DFT results

formula  space group  system  theory  remark  result  experiment
TiSSe  -  nanosheet  DFT-LDA  -  work function φ 5.7 eV  -
BiSbSeTe2  C2/m  sheet, 2 layers  PBEsol+D3(BJ)  -  calculated Eg^dir 0.485 eV  -
WSeTe  P63mc  sheet, 1 layer  rVV10  doubtful  ionization potential (IP) 4.7 eV  -
(110)-oriented zinc-blende InSb surface  -  film thickness 9.4 Å  PW91  -  ionization potential (IP) 4.5 eV  ionisation energy 4.77 eV (single crystal, (110) face, photoelectric threshold)
Ti2N2ClBr  R3m  sheet, 1 layer  DFT-LDA  doubtful  CBM depth below vacuum 5.2 eV  -
Pb2SeTe  P-1  neutral Pb vacancy (next to 2 Se and 4 Te), 24-atom cell, from the pure elements  DFT-LDA  -  defect formation energy 1.7 eV  -
(0001)-oriented CoNi₂ surface  No. 164  film thickness 18.0 Å  GGA-PBEsol  -  work function φ 5.0 eV  -
(110)-oriented TiTaRu₂ surface  No. 225  film thickness 4.4 Å  GGA-PBE  -  ⟨dNN⟩ 2.561 Å; slab thickness between the outermost nuclei 2.180 Å; minimum atomic pair distance r_min 2.559 Å  -